non-crystalline Ga-Zn oxide of metal composition Ga:Zn = 1:5, O atom (neighbours Zn at 1.93 Å (which has 4 O), Zn at 2.01 Å (5 O), Zn at 2.04 Å (4 O), Zn at 2.08 Å (4 O)), undefected host, quenched structure no. 4, broadening width 1 eV, energies corrected to reproduce the experimental peak in ZnO
functional: r²SCAN with half a core hole
remark: such values missed their lab check; a learned potential made the glass
O K-edge absorption onset at a cross section of 0.25 Mb: 531.38 eV
center of mass of the O K-edge XAS spectrum between 528 and 548 eV: 539.04 eV
O K-edge XAS peak position (1st of 2 peaks): 534.6 eV
O K-edge NEXAFS peak energy (2nd peak out of 2): 542.2 eV

Ga7AlAs8 (space group F-43m), vanadium (V, which isn't a vacancy) on Al's site, an ordered alloy
functional: hybrid DFT (HSE06)
remark: this method missed its lab check
highest stable charge state: 0.00 e
lowest stable net charge: -1 e

polar orthorhombic ZrO2 (space group Pca2_1) with 6.25% of the cations replaced by Ta and 3.12% of the anions replaced by N, fully relaxed at zero stress, one Zr30Ta2O62N2 special quasirandom structure, uniform switching path that exchanges the polar and spacer layers
functional: HSE06 on r²SCAN+rVV10 geometries
remark: the band's highest image may be no saddle; another path to the same state is lower
computed band gap Eg (at the transition state): 5.21 eV

reaction SiI2OH* → SiI2* + OH* on Mo/Si-terminated tetragonal MoSi2(110)
functional: rev-vdW-DF2
remark: this method missed its lab check
energy barrier for the surface reaction from the adsorbed initial state: 1.05 eV

reaction 1/2 [ScCl3]2(g) + SiCl4(g) + 7/2 H2(g) → ScSi(s) + 7 HCl(g)
functional: ωB97M(2) with measured sublimation enthalpies and rev-vdW-DF2's formation energy of the solid
remark: the same calculation in ωB97M-V missed its lab check
change in enthalpy on reaction, ΔH, at 298 K: 6.40 eV

the reaction Ir(CH2CHCH2)(CO)3* → Ir(CH2CHCH2)(CO)2* + CO* on Ir(211) precovered with 7.7 CO per nm², 1.82 nm² cell
functional: rev-vdW-DF2
remark: this method missed its lab check on clean surfaces' barriers
saddle-point energy with respect to the gaseous reactant: -2.57 eV

amorphous In-Ga-Zn-O (In:Ga:Zn = 2:1:3), O atom (bonded to 2 In and 1 Zn; 3.50 Å from the defect) at interstitial H (charge -1; as a hydroxyl; nearest metals Zn at 2.5 Å, Ga at 2.7 Å, Zn at 2.7 Å, In at 2.9 Å and In at 2.9 Å)
functional: DFT (r2SCAN)
remark: not checked against measurements; a learned potential made the glass; it may ionize in a larger cell; metals trap two of the electrons, and in HSE06 such forms are almost never as stable as charge +1; includes a lasting rearrangement of the glass; without the cell's charged background, about 0.2 eV higher per unit of positive charge; with the core hole its sign may differ
initial-state O 1s core-level binding energy shift relative to the O average in the defect-free film: -0.76 eV
initial-state chemical shift of the O 1s XPS binding energy from the same atom's defect-free value: -0.01 eV

scandium trialuminide (Al3Sc) (space group Pm-3m, No. 221), random distribution of W on the Al sublattice, 16% of Al sites, equivalent to 12.0 per 100 total lattice sites
functional: r²SCAN on PBEsol geometries
Fermi-level DOS per atom: 0.43 states/(eV atom)

the reaction RuCl4* → RuCl3* + Cl* on Ru(0001) precovered with 4.9 C2H5 per nm², 1.02 nm² cell
functional: harmonic transition-state theory on optB88-vdW//rev-vdW-DF2
remark: the same calculation in rev-vdW-DF2 missed its lab check on clean surfaces' barriers; the layer has a lower arrangement that the search missed; the barrier may be too high, as the path starts above the reactants' lowest state; the layer rearranges into a higher form than its reference, and a lower one may exist; the search may have missed a lower arrangement of the layer; any barrier to entering the layer is left out; may be too fast, as any rise to the separated fragments isn't counted
common logarithm of the reaction probability per surface collision from the gas phase at 300 °C, layer blocking not included: 0.0

Hf0.5Zr0.5O2 (polar orthorhombic Pca2₁) doped with Tm on 6.25% of the cation sublattice and charge-balanced by vacancies on 1.56% of O sites, fully relaxed, single Hf15Zr15Tm2O63 SQS
functional: hybrid DFT (HSE06)
remark: not checked against measurements
orientationally averaged ε∞: 4.48

nickel monoaluminide (NiAl) (space group Pm-3m, No. 221), random distribution of Ge on the Al sublattice, 25.0 defects per 100 lattice sites, i.e. 50% of the Al sublattice, static lattice, directionally averaged
functional: PBEsol + Kubo-Greenwood
ρ_res: 17.6 micro-ohm cm
residual resistivity per unit defect concentration: 0.70 μΩ cm per % of sites

AlN(10-10) (clean surface), Ru atom (bonded to 9 C, and to Al of the surface) of intact adsorbed Ru(EtCp)2, θ = 0.59 nm⁻²
functional: r²SCAN ΔSCF on r²SCAN+rVV10 geometries
remark: its lab check passed, but had no case like this; partly dissociated, with a bond stretched by over 18%; its calibration, in a metal, may not carry over; less sure for a transition metal in a compound
Ru 3d5/2 BE (vs. E_vac of the adsorbate-free surface, one-point calibration to experiment): 285.03 eV

gaseous Cu(nacnac)(OH2), name: aqua(N,N'-dimethyl-2,4-pentanediiminato)copper
functional: ωB97M-V without VV10//ωB97X-D3(BJ)
remark: not checked against measurements
mean static electronic polarizability ⟨α⟩: 21.4 Å3

an extra Mg atom in amorphous La2Si2O7, mean over cells' lowest sites
functional: PBEsol on r²SCAN geometries
remark: not checked against measurements; a learned potential made the glass; charge or spin leaves the guest in some cells; a charge between them is left out, as it didn't stay on the guest
transition level ε(+2/0) measured from the VBM: 3.52 eV

SiH2Cl2* → SiHCl2* + H* step on Ni-terminated δ-Ni2Si(100), indexed with b < a < c, at an Cl precoverage of 5.7 nm⁻², in-plane cell area 1.05 nm²
functional: r²SCAN+rVV10//rev-vdW-DF2
remark: not checked against measurements; the layer rearranges into a higher form than its reference, and a lower one may exist
ΔEr (each adsorbed species calculated separately): -0.25 eV

YMg2Cu9 (space group P63/mmc, No. 194), crystal structure from r2SCAN
functional: r²SCAN + Boltzmann transport with a constant mean free path
remark: this method missed its lab check; the bands' parts of the mean Hall coefficient nearly cancel, so unequal scattering could change even its sign; so anisotropic that a polycrystal's value can lie far from the mean
ordinary Hall coefficient for B ∥ a and ωcτ ≪ 1 at 295 K (RH < 0 for electrons): 2.06 ×10⁻¹⁰ m³/C
low-field ordinary RH (295 K, H ∥ c): -1.83 ×10⁻¹⁰ m³/C
direction-averaged ordinary low-field Hall coefficient RH at 295 K (negative for electrons): 0.767 ×10⁻¹⁰ m³/C

the reaction PtF6* → PtF5* + F* on Si-terminated PtSi(011) (axes b < a < c) precovered with 2.5 H per nm², 1.58 nm² cell
functional: rev-vdW-DF2
remark: this method missed its lab check on clean surfaces' barriers; the clean surface's value is doubtful; further bonds break past the saddle
ΔETS relative to the clean surface (gas-phase reference for both): -0.03 eV

transition state of the gas-phase protolysis MoHCp(CO)3 + N2H4 → Mo(NH2NH)Cp(CO)3 + H2, on the singlet potential energy surface
functional: ωB97X-D3(BJ)
distance between the Mo and H atoms of the bond being broken: 1.88 Å
MBO of the breaking Mo–H bond: 0.44
distance between the H and N atoms of the bond being broken: 1.53 Å
MBO of the breaking H–N bond: 0.24
d(Mo–N) of the forming bond: 2.06 Å
Mayer bond order of the forming Mo-N bond: 0.69

2H-WS2 (P63/mmc) with F on 6.25% of the S sites (2.3×10²¹ cm⁻³), bulk layered crystal, periodic array of neutral dopants, at the undoped r2SCAN+rVV10 lattice, site symmetry m, no spin-orbit coupling
functional: HSE06 on r²SCAN+rVV10 geometries
remark: not checked against measurements; another form is close in energy, and other methods may prefer it
height of the conduction valley at 0.25 of the K-to-H distance above the conduction band minimum in the pristine host: 0.126 eV
Δ energy of the conduction valley 0.25 of the way from K to H above the CBM, doped vs. undoped: -0.012 eV

substitutional Zr on an Al site near the amorphous ZrO2/amorphous Al2O3 interface, 1.0 Å deep in the a-Al2O3 layer measured from interface 1, bonded to 5 O
functional: DFT (r2SCAN)
remark: one site in one model; a metastable level in HSE06; the glass itself may hold the carrier; not converged with the cell's size; the same calculation in HSE06 missed its lab check
0/-1 trap level above the valence band edge of amorphous ZrO2: 3.74 eV

the reaction Ti(cyclo[CCHCHCHCH])(Cp)* → Ti(Cp)* + cyclo[CCHCHCHCH]* on Si/Ti-terminated Ti5Si3(0001)
functional: harmonic transition-state theory on rev-vdW-DF2
remark: this method missed its lab check on barriers; the program warned about an electronic state; an adsorbate's ring lies on the surface, and has nearly left its metal; the path may rise further; only an estimate, as no saddle converged
200 °C forward rate constant, log10(k/s⁻¹): 6.1
300 °C forward rate constant, log10(k/s⁻¹): 7.2
400 °C forward rate constant, log10(k/s⁻¹): 7.9

gallium phosphide (GaP) (space group F-43m, No. 216), interstitial Li at the core of the 30° Shockley partial dislocation with P core atoms, Burgers vector 1/6⟨112⟩, line along ⟨110⟩, glide plane (111), core structure: glide set, with its core atoms paired along the line, one defect per 15.4 Å of line
functional: HSE06 on r²SCAN geometries
remark: the same calculation in r2SCAN missed its lab check in Si; includes the potential of a charged line, which depends on the cell
dislocation binding energy for a Fermi level 0.36 eV above the valence band maximum, positive if attractive: -0.05 eV
dislocation binding energy for a Fermi level 1.34 eV above the valence band maximum, positive if attractive: 1.13 eV

gaseous TaHF2, name: difluorohydridotantalum
functional: binary-encounter-Bethe (BEB) theory on G0W0 levels//ωB97X-D3(BJ)
remark: not checked against measurements; a ground state's spin is unsure
maximum total electron-impact ionization cross section: 7.80 Å²
electron energy E_max at peak ionization cross section: 85 eV

non-crystalline In-Zn oxide of metal composition In:Zn = 5:1, O atom (bonded to 4 In; 2.46 Å from the defect) at interstitial H (charge -1; as H on metal; nearest metals In at 1.8 Å, In at 2.3 Å, In at 2.5 Å, In at 3.1 Å and In at 3.1 Å)
functional: HSE06 on r²SCAN geometries
remark: such values missed their lab check; a learned potential made the glass; usually not the lowest form at this charge; includes a lasting rearrangement of the glass
¹⁷O QCC (C_Q): 4.24 MHz